According to r²SCAN+rVV10, the band of the symmetric C-H stretch of CH3 bonded to Si (3 modes per cell) at the reacting site before the step O-SiMe3* + SiCl4 → O-SiCl3* + SiMe3Cl (earlier: SiMe3(NMe2) binds at O-H and loses NMe2 as HNMe2) on α-cristobalite SiO₂(101) with a single-silanol density of 4.9 nm⁻² (in-plane cell area of 1.6 nm²) (remark: such values missed their lab check in r2SCAN+rVV10) has a harmonic wavenumber (intensity-weighted mean) of 3008 cm-1, an anharmonic wavenumber (Morse estimate) of 2882 cm-1 and a harmonic wavenumber with D in place of H of 2162 cm-1.